Within DFT-HSE06, BaCrS2 [P4/nmm] (parallel spins) is found to have a largest spin moment on one atom of 3.546 μB.
Within DFT-HSE06, AuSnSb [P213] (+2% biaxial strain in the (001) plane) is found to have a computed band gap of 0.00 eV.
Ca2Lu2O5 [P4/mmm] was studied in DFT-r2SCAN, where its volume equals 15.1 Å³/atom.
Within MACE-MPA-0 (machine-learned potential), Co4RuNiAl2 [Cmmm] is found to have a formation energy of -0.20 eV/atom.
Within r²SCAN+rVV10, CrIn [Fd-3m] is found to have a volume of 18.8 Å³/atom.
Nb3Cu [Pm-3n] (on the lattice of Nb3Au) was studied in DFT-PBEsol, where its density of states within about 0.2 eV of the Fermi level equals 1.467 states/eV per atom, its shear modulus (Hill average) equals 58.79 GPa, its Young's modulus (Hill average) equals 154.4 GPa, its elastic constant C11 equals 257.1 GPa, its elastic constant C12 equals 78.44 GPa and its elastic constant C44 equals 44.15 GPa.
Within DFT-PBEsol, CaPdBN [P4/nmm] ((110)-plane biaxial strain: +3%, cell clamped out of plane) is found to have a mean in-plane stress, positive in tension of 8.686 GPa.
Pb2BiNbO6 [R3] was studied in rev-vdW-DF2, where its hole mass (harmonic mean over directions) equals 0.715 m_e.
Zr6FeBi2 [P-62m] was studied in DFT-r2SCAN, where its formation energy equals -0.32 eV/atom.
CoCu3In4 [P4/mmm] was studied in MACE-MPA-0 (machine-learned potential) (remark: doubtful: it relaxed to a cell whose proportions differ from the given one's by over 8%), where its shear modulus (Hill average) equals 10.80 GPa, its Young's modulus (Hill average) equals 31.09 GPa, its elastic constant C11 equals 93.54 GPa, its elastic constant C12 equals 85.67 GPa, its elastic constant C13 equals 82.71 GPa and its elastic constant C33 equals 89.38 GPa.
Within DFT-r2SCAN, Ti3InO [Cmcm] (under 3 GPa pressure) is found to have a lattice constant a of 3.041 Å, a lattice constant b of 11.01 Å, a lattice constant c of 8.740 Å, a density of 6.229 g/cm³, a mean distance to the nearest neighbour of 2.219 Å and a shortest distance from O to its first shell of neighbours of 2.044 Å.
Within DFT-PBEsol, HfZrTa6Ge4 [Amm2] is found to have a density of states within about 0.4 eV of the Fermi level of 0.412 states/eV per atom.
VTl2F4 [I4/mmm] (-3% biaxial strain in the (110) plane) was studied in BEEF-vdW, where its density of states within about 0.2 eV of the Fermi level equals 0.208 states/eV per atom, its spin polarisation near the Fermi level equals 87.80 % and its largest spin moment on one atom equals 2.627 μB.
Within PBEsol+DMFT, YNiIn [P6_3/mmc] is found to have a largest lasting moment of a d shell in the paramagnet of 0.066 μB, a largest instantaneous moment of a d shell of 1.020 μB and a mass enhancement of the quasiparticles of 1.196.
Within DFT (LDA), ordered Mg0.5Cd0.5Se [R-3m] is found to have an energy relative to the P-6m2 structure of -38.60 meV/atom.
VMnFeAl [F-43m] was studied in DFT-PBEsol, where its lowest optical phonon at the zone centre (negative if imaginary) equals 236.5 cm⁻¹.